{"compound": "AgScS2", "space_group": "I-42d", "method": "rSCAN", "electron effective mass m* [m₀]": 0.93}
{"compound": "Cu₂CrSbTe₄", "space_group": "R3̄m, No. 166", "system": "(1+1) SL", "method": "r²SCAN", "magnetization M [μB per atom]": 0.4}
{"compound": "MgHf₂In", "space_group": "P4/mmm, No. 123", "method": "HSE06", "ΔEf [eV per atom]": -0.1}
{"compound": "LaYCd6", "space_group": "P4/mmm", "system": "1 + 1 superlattice", "method": "PBEsol", "bulk elastic modulus [GPa]": 65}
{"compound": "HoTiGe", "space_group": "P4/nmm, No. 129", "method": "PBEsol+DMFT", "maximum dynamically screened moment of a d shell in the paramagnetic state [μB]": 0.328, "maximum short-time (τ = 0) d-shell moment [μB]": 1.661, "mass enhancement m*/m": 1.231}
{"compound": "MnP-type NiSi", "space_group": "Pnma, No. 62", "method": "HSEsol", "DOS within ~0.4 eV of EF [states/eV per atom]": 0.185}
{"compound": "RhAuIn₄", "space_group": "P4/mmm, No. 123", "method": "r2SCAN+SOC", "average volume per atom [Å3/atom]": 22}
{"compound": "Nb2Co4AlGa", "space_group": "P4/mmm", "system": "1 + 1 superlattice", "method": "WC", "ΔEf [eV per atom]": -0.4}